First-principles data

According to transition-state theory on rev-vdW-DF2//r²SCAN+rVV10, the reaction Mo(CO)6 → Mo(CO)5* + CO* at a full inhibitor layer of (dimethylamino)dimethyl(octyl)silane (bound by SiMe2(nOct)(NMe2) → SiC11H26N* + CH3*; 1.3 per nm²), less one molecule per cell, on pristine W(110) (1.48 nm² cell, gas at 10 Pa) (remark: not checked against measurements; an upper limit; with estimated vibrations) has a base-10 logarithm of the reactive sticking coefficient, 250 °C of 0.0. At the transition-state theory on optB88-vdW//r²SCAN+rVV10 (no better than guessing on published processes) level, the initial uptake of tetrakis(ethylmethylamido)hafnium with no inhibitor on bare NiSi(010), in the setting Pnma, whose b is the shortest axis versus amorphous SiO2 with 4.1 OH per nm² (precursor at 10 Pa) (remark: r2SCAN+rVV10 missed its lab check on sticking probabilities; first steps on ideal surfaces, not a film's selectivity; one patch of a glass that a learned potential made; the limits are for a further step that takes 1 s or no time; the slab has a lower form; this approach missed its lab check on selectivity; uptake on NiSi(010) may be too high; uptake on SiO2 may be too high) shows a lower limit of log10 of the uptake rate on NiSi(010) over that on SiO₂ at 350 °C of -1.4 and an upper-bound log10 uptake-rate ratio NiSi(010)/SiO₂ at 350 °C of 0.0. According to optB88-vdW//r²SCAN+rVV10, the reaction Ru(tmm)(CO)3 → Ru(tmm)(CO)2* + CO* (with further changes of bonds; Ru(tmm)(CO)3 = tricarbonyl(trimethylenemethane)ruthenium) on bare CoSi₂(111) with the surface stacking sequence Si/Co/Si (1.10 nm² cell) (remark: r2SCAN+rVV10 missed its lab check on barriers; a higher saddle may lie on the way; a lower path may exist; a lower, reacted state exists; includes a rearrangement of the surface; the adsorbed molecule has a nearly broken bond) has an activation barrier relative to the adsorbed state of 0.94 eV. At the rev-vdW-DF2//r²SCAN+rVV10 level, the reaction O-H* + MoCl5 → O-MoCl4* + HCl at a full inhibitor layer of (dimethylamino)dimethyl(octyl)silane (bound by SiMe2(nOct)(NMe2) + H* → SiC10H23* + C2H7N; 2.8 per nm²) on a-SiO₂ with a surface OH coverage of 4.1 per nm² (1.45 nm² cell) (remark: not checked against measurements; one patch of a glass that a learned potential made; the slab has a lower form) shows a reaction energy to the adsorbed products, relative to the separated reactants of 2.61 eV. At the r²SCAN+rVV10 level, the reaction C8H20NSi* → CH2* + C7H18NSi* at a full inhibitor layer of butyl(dimethylamino)dimethylsilane (bound by SiMe2(nBu)(NMe2) → SiC8H20N* + ½ H2; 2.0 per nm²) on bare Mo(110) (1.54 nm² cell) (remark: an unconfirmed saddle) shows a dTS(Si–C) of the bond cleaved in the reaction of 1.99 Å and a lower bound on the imaginary frequency of the transition state of 72 cm-1. At the r²SCAN+rVV10 level, H2 adsorbed on amorphous Si3N4 with 4.3 NH2 and 4.3 NH per nm², carrying the product of Mo(MeCp)(CO)2(NO) → Mo(MeCp)(CO)(NO)* + CO (1.16 nm² cell) (remark: one patch of a glass that a learned potential made; the reference surface relaxed to a lower form; the slab has a lower form) shows a shortest hydrogen–nitrogen distance, from the molecule to the surface of 2.69 Å and an adsorbate net charge from Bader analysis of -0.01 e. At the transition-state theory on HSE06-D3(BJ)//r²SCAN+rVV10 level, the reaction O-H* + HfCl4 → O-HfCl3* + HCl at a full inhibitor layer of FC6H4NH2 (bound by FC6H4NH2 + OH* → C6H5NF* + H2O; 3.3 per nm²), less one molecule per cell, on a-HfO₂ with a surface OH coverage of 6.7 per nm² (1.19 nm² cell, gas at 10 Pa) (remark: not checked against measurements; one patch of a glass that a learned potential made; with estimated vibrations) shows a log₁₀ of the net reaction rate per surface site (s⁻¹) at 150 °C, side reactions ignored of -8.2, a log₁₀ of the net reaction rate per surface site (s⁻¹) at 250 °C, side reactions ignored of -4.2 and a log₁₀ of the net reaction rate per surface site (s⁻¹) at 350 °C, side reactions ignored of -1.4. According to rev-vdW-DF2//r²SCAN+rVV10, the reaction AlHMe2 → AlMe2* + H* (AlHMe2 = hydridodimethylaluminium) at a full inhibitor layer of aniline (bound by aniline → C6H6N* + ½ H2; 5.4 per nm²) on pristine Cu(111) (1.48 nm² cell) (remark: not checked against measurements; includes a rearrangement of the surface; other bonds change too; the inhibitors move aside, over an unknown barrier) has a reaction energy to the adsorbed products, relative to the separated reactants of -0.15 eV. At the r²SCAN+rVV10 level, tricarbonyl(trimethylenemethane)ruthenium adsorbed on a full inhibitor layer of CF3C2H4SH (bound by CF3C2H4SH → C3H4SF3* + ½ H2; 5.6 per nm²) on TiN(100) (clean surface) (1.78 nm² cell) (remark: not checked against measurements) shows an E_ads of the molecule (negative = bound) of -0.30 eV. At the transition-state theory on r²SCAN+rVV10 level, the reaction Mo(cht)(CO)3 → C10H7MoO3* + H* (by C-H scission, and then H2O leaves to the gas, taking the surface's OH with it; Mo(cht)(CO)3 = tricarbonyl(cycloheptatriene)molybdenum) on model of the native oxide film on cobalt, wurtzite CoO(0001) with bridging OH at a surface density of 5.7 nm⁻² (1.40 nm² cell, gas at 10 Pa) (remark: not checked against measurements) shows a kB T² d ln k_des/dT for the gaseous product at 250 °C of 0.86 eV, a log10 of the pre-exponential factor for product desorption in s⁻¹ at 250 °C of 16.3 and a lg(k_des/s⁻¹) for gaseous product desorption, T = 250 °C of 8.1. At the transition-state theory on rev-vdW-DF2//r²SCAN+rVV10 level, the reaction [C4H10O3P]H* + HfCl4 → [C4H10O3P]HfCl3* + HCl at a full inhibitor layer of butylphosphonic acid (bound by BuPO3H2 → PC4H10O3* + ½ H2; 5.7 per nm²), less one molecule per cell, on bare Ru(0001) (1.57 nm² cell, gas at 10 Pa) (remark: not checked against measurements; a higher saddle may lie on the way; from a constrained structure, not a true saddle; the reference layer relaxed to a lower form; the top may be a constrained point on the way into the layer; with estimated vibrations) shows a log₁₀ of the net reaction rate per surface site (s⁻¹) at 150 °C, side reactions ignored of -14.0, a log₁₀ of the net reaction rate per surface site (s⁻¹) at 250 °C, side reactions ignored of -11.3 and a log₁₀ of the net reaction rate per surface site (s⁻¹) at 350 °C, side reactions ignored of -9.5. At the optB88-vdW//r²SCAN+rVV10 level, the reaction [C6H6N]* + HfCl4 → Cl* + [C6H6N]HfCl3 at a full inhibitor layer of aniline (bound by aniline → C6H6N* + H*; 2.7 per nm²), less one molecule per cell, on Al₂O₃ (amorphous, bare surface) (1.11 nm² cell) (remark: not checked against measurements; one patch of a glass that a learned potential made) shows a reaction energy between isolated reactants and isolated products of 0.43 eV. According to transition-state theory on rev-vdW-DF2//r²SCAN+rVV10, RuO4 adsorbed on Ge(100)-(2×1) with H-Ge-Ge-H surface dimers (one H per dimer atom) (1.28 nm² cell, gas at 10 Pa) (remark: not checked against measurements; an electron probably moves on adsorption) has a log10 of the equilibrium fractional coverage by the intact molecule at 250 °C, ignoring reactions of -7.1. According to transition-state theory on ωB97M-V//r²SCAN+rVV10, tetrakis(dimethylamido)hafnium adsorbed on a full inhibitor layer of (dimethylamino)trimethylsilane (bound by SiMe3(NMe2) + H* → SiC3H9* + C2H7N; 3.3 per nm²), less one molecule per cell, on Si₀.₅Ge₀.₅(100):OH,H with OH on Si and H on Ge in each dimer, alternating sides along the row (1.22 nm² cell) (remark: not checked against measurements; one random arrangement of the alloy; with estimated vibrations) has a molecular desorption activation energy from the local Arrhenius slope at 250 °C of 0.85 eV, a lg(k_des/s⁻¹), molecular desorption, T = 150 °C of 9.0, a lg(k_des/s⁻¹), molecular desorption, T = 250 °C of 10.9 and a lg(k_des/s⁻¹), molecular desorption, T = 350 °C of 12.2. According to transition-state theory on rev-vdW-DF2//r²SCAN+rVV10, MoCl5 adsorbed on a full inhibitor layer of (dimethylamino)trimethylsilane (bound by SiMe3(NMe2) → SiC5H14N* + ½ H2; 1.9 per nm²) on bare cubic TaN(100), distorted (1.54 nm² cell, gas at 10 Pa) (remark: not checked against measurements; its electronic state is in doubt; the ideal slab's distortion is peculiar to this cell; with estimated vibrations) has a log10 of the equilibrium fractional coverage by the intact molecule at 400 °C, ignoring reactions of 0.0. According to transition-state theory on r²SCAN+rVV10, the reaction MoOCl4* + H2 → MoHOCl3* + HCl on amorphous MoO3 with 4.1 OH per nm² (a model of molybdenum's native oxide), carrying the product of O-H* + MoCl5 → O-MoCl4* + HCl (with that O pulled off the surface) (1.46 nm² cell, gas at 10 Pa) (remark: not checked against measurements; an approximate top, which may be no true saddle; one patch of a glass that a learned potential made; the precursor's own reaction is doubtful; with estimated vibrations) has a log₁₀ of the net reaction rate per surface site (s⁻¹) at 150 °C, side reactions ignored of -12.6, a log₁₀ of the net reaction rate per surface site (s⁻¹) at 250 °C, side reactions ignored of -9.4, a log₁₀ of the net reaction rate per surface site (s⁻¹) at 350 °C, side reactions ignored of -7.3 and a log₁₀ of the net reaction rate per surface site (s⁻¹) at 450 °C, side reactions ignored of -5.7. According to RPBE//r²SCAN+rVV10, the reaction MoO2Br2 → MoO2Br* + Br* on disordered RuO₂ layer on Ru(0001), with 3.8 OH per nm² (a model of ruthenium's native oxide) (1.57 nm² cell) (remark: r2SCAN+rVV10 missed its lab check on barriers; includes a change of the surface's moments; its electronic state is in doubt; one patch of a glass that a learned potential made; the adsorbed molecule has a nearly broken bond; the saddle may be that of another motion) has an activation barrier relative to the adsorbed state of 0.84 eV. At the r²SCAN+rVV10 level, H2 adsorbed on amorphous Ta₂O₅ with 4.7 OH per nm² plus the O-MoOF₃* groups left by O-H* + MoOF₄ → O-MoOF₃* + HF (1.27 nm² cell) (remark: not checked against measurements; one patch of a glass that a learned potential made; the precursor's own reaction is doubtful; the slab has a lower form) shows an E_ads of the molecule (negative = bound) of -0.06 eV. According to transition-state theory on optB88-vdW//r²SCAN+rVV10, the reaction MoH2(C5H5)* + H2 → MoH3* + CpH on hydroxylated monoclinic ZrO2(-111), with 4.5 bridging OH per nm², carrying the product of O-H* + MoCp2H2 → O-MoH2(C5H5)* + CpH (1.33 nm² cell, gas at 10 Pa) (remark: not checked against measurements) has a kB T² d ln k_des/dT for the gaseous product at 250 °C of 1.39 eV and a lg(k_des/s⁻¹) for gaseous product desorption, T = 250 °C of 4.7. At the transition-state theory on HSE06-D3(BJ)//r²SCAN+rVV10 level, H2 adsorbed on AlN(0001), with NH2 on three in four of the top Al atoms and NH3 on the rest, carrying the product of Mo(MeCp)(CO)2(NO) → Mo(MeCp)(CO)(NO)* + CO (1.00 nm² cell) (remark: not checked against measurements; the polar slab has an unscreened field) shows a molecular desorption activation energy from the local Arrhenius slope at 250 °C of 0.04 eV, a lg(k_des/s⁻¹), molecular desorption, T = 150 °C of 11.9, a lg(k_des/s⁻¹), molecular desorption, T = 250 °C of 12.1, a lg(k_des/s⁻¹), molecular desorption, T = 350 °C of 12.1 and a lg(k_des/s⁻¹), molecular desorption, T = 450 °C of 12.1. According to transition-state theory on rev-vdW-DF2//r²SCAN+rVV10, MoO2Cl2 adsorbed on a full inhibitor layer of butanethiol (bound by BuSH + OH* → C4H9S* + H2O; 5.5 per nm²), less one molecule per cell, on wurtzite-phase ZnO(0001) hydroxylated to a coverage of 5.6 bridge-bonded OH per nm² (1.44 nm² cell, gas at 10 Pa) (remark: not checked against measurements; it binds more strongly between the inhibitors; rates may be too high at low temperature; the polar slab has an unscreened field; with estimated vibrations) has a log10 of the equilibrium fractional coverage by the intact molecule at 400 °C, ignoring reactions of -11.0. At the transition-state theory on optB88-vdW//r²SCAN+rVV10 level, the reaction Hf(OiPr)4 → Hf(OiPr)3* + OiPr* (Hf(OiPr)4 = tetraisopropoxohafnium) on pristine Pt(111) (1.67 nm² cell, gas at 10 Pa) (remark: r2SCAN+rVV10 missed its lab check on sticking probabilities; its electronic state is in doubt; the saddle may be that of another motion; with estimated vibrations) shows a log10 of the rate constant from the adsorbed state in s⁻¹ at 250 °C of 7.2. According to transition-state theory on r²SCAN+rVV10, the reaction Ru(EtCp)* + H2 → RuH(EtCp)* + H* (with that H on an atom that held the fragment) on amorphous WO3 with 4.1 OH per nm² (a model of tungsten's native oxide), carrying the product of O-H* + Ru(EtCp)(NC4H4) → O-Ru(EtCp)* + pyrrole (1.46 nm² cell, gas at 10 Pa) (remark: not checked against measurements; one patch of a glass that a learned potential made; the reference surface relaxed to a lower form) has a log10 of the reverse rate constant in s⁻¹ at 250 °C of 8.6.